Q: What does r²SCAN give for Al at the fcc Rh Σ9 (114)[1-10] symmetric tilt GB (replacing the most tightly squeezed rhodium atom, one solute atom for every 1.23 nm²) (remark: this method missed its lab check)?
A: The dopant or impurity segregation energy, bulk Rh substitutional site as zero (negative if trapped) is -0.03 eV.